Calculated properties

Crystal, System, Method, Intrinsic resistivity at 300 K [uOhm cm]
NiAs-type PtSn, -3.6% biaxial strain in the (0001) plane, DFT (PBEsol), 10.6